Computed values

r2SCAN gives a (0 0 1)-oriented surface of monoclinic KScTi₂O₆ [No. 15] (slab thickness = 11.7 Å) an ionisation energy of 6.26 eV.

PET-OMat-S (machine-learned potential) predicts that a neutral Tl-on-Pd antisite (Tl_Pd) in tetragonal Tl₂PdBr₄ [No. 123] (28-atom host supercell, chemical potentials taken from the elemental phases) has a formation enthalpy of -0.22 eV.

r2SCAN gives a (1 1 0)-oriented surface of tetragonal V₄MoPt₅ [No. 123] (slab thickness = 7.6 Å) a work function of 4.83 eV.

HSE06 predicts that tetragonal Hf₄FeSi [No. 124] (remark: doubtful: it includes the strain energy of another functional's geometry) has a formation energy per atom of -0.19 eV per atom.

HSE06 predicts that a neutral Mg vacancy defect (Vac_Mg) in triclinic Mg₂Pt₃Pd₈ [No. 2] (26-atom host supercell, chemical potentials taken from the elemental phases) (remark: doubtful: it includes the strain energy of another functional's geometry) has a formation enthalpy of 3.85 eV.

r2SCAN predicts that substitutional Ru on the Mn site (Ru_Mn) in Heusler Co₂MnGa (substitution level 1/8) has a unit cell dimension a of 5.699 Å, a mean distance between the dopant and its 8 nearest neighbours of 2.471 Å and a volumetric strain based on volume per atom of 1.143 %.

PBEsol gives a (1 0 1)-oriented surface of tetragonal CaFe₂Si₂ [No. 139] (slab thickness = 3.6 Å) a work function of 4.75 eV.

r2SCAN+D3(BJ)-ATM predicts that a (0 1 0)-oriented surface of monoclinic barium metatantalate [No. 12] (slab thickness = 7.8 Å) has a surface energy γ of 0.92 J/m^2.

r2SCAN gives a neutral B interstitial in NbFe2Pd9 [P4/mmm] (48-atom cell, from the pure elements) (remark: not the ground state; doubtful: it includes the strain energy of another functional's geometry) a formation enthalpy of 0.50 eV.

PBEsol predicts that monoclinic AlB₄N₄P [No. 8] (remark: doubtful) has a direction-averaged hole mass mh (harmonic mean) of 0.324 m_e.

r2SCAN predicts that the (110) surface of Sr4PbS5 [I4/m] (20.0 Å film) has a calculated VBM–CBM gap of 2.73 eV.

HSE06 predicts that a neutral Pt vacancy defect (Vac_Pt) (site 4 of 4) in tetragonal ZrTi₂Pt₉ [No. 123] (24-atom host supercell, chemical potentials taken from the elemental phases) (remark: doubtful: it includes the strain energy of another functional's geometry) has a formation enthalpy of 2.28 eV.

PBEsol gives hexagonal Sr₈Cu₇Pd [No. 187] (dopants on mutually distant sites) an electronic density of states near the Fermi level (within about 0.4 eV) of 0.596 states/eV per atom.

PBEsol gives monoclinic ZrPt₈ [No. 12] a unit cell dimension a of 9.263 Å, a length of lattice vector b of 8.394 Å, a lattice constant c of 3.948 Å, a density of 19.74 g cm⁻³, a mean nearest-neighbor separation of 2.779 Å and a mean interatomic distance between zirconium and its 12 nearest neighbouring atoms of 2.784 Å.

PBEsol gives orthorhombic ScIrGa [No. 62] a bulk elastic modulus of 146 GPa.

r2SCAN gives monoclinic K₃ScF₆ [No. 12] (remark: doubtful) a direction-averaged hole mass mh (harmonic mean) of 7.016 m_e.

r2SCAN+D3(BJ) gives a sheet of Ga2SeS [R3m] (4 layers) a calculated VBM–CBM gap of 1.65 eV.

r2SCAN predicts that tetragonal Zr₄TiZn₅ [No. 123] has a formation energy per atom of -0.30 eV per atom.

PBEsol predicts that a neutral Nb vacancy defect (Vac_Nb) in half-Heusler NbIrGe (24-atom supercell) (remark: doubtful) has a net spin magnetisation per cell of 0.333 μB and a maximum spin magnetic moment on a single atom of 0.049 μB.

BEEF-vdW gives FePdNi2B2 [Fmm2] an electronic density of states near the Fermi level (within about 0.4 eV) of 0.752 states/eV per atom, a spin polarization ratio near the Fermi energy of -33.01 % and a maximum spin magnetic moment on a single atom of 2.197 μB.

r2SCAN+rVV10 gives substitutional Cl on the F site (Cl_F) in rutile nickel difluoride [No. 136] (substitution level 1/16) an energy of substitution of 2.48 eV.

SevenNet-0 (machine-learned potential) gives tetragonal Mg₂STe [No. 122] a formation energy per atom of -1.14 eV per atom.

r2SCAN+rVV10 predicts that a (1 1 0)-oriented surface of tetragonal LaYAl₂ [No. 123] (slab thickness = 5.2 Å) has a work function of 2.91 eV.

r2SCAN+rVV10 predicts that substitutional W on the Mo site (W_Mo) in tetragonal MoPd₆Al [No. 123] (substitution level 1/4) has an electronic density of states near the Fermi level (within about 0.4 eV) of 0.496 states/eV per atom, a spin polarization ratio near the Fermi energy of 36.41 %, a net spin magnetisation per cell of 4.471 μB and a maximum spin magnetic moment on a single atom of 1.224 μB.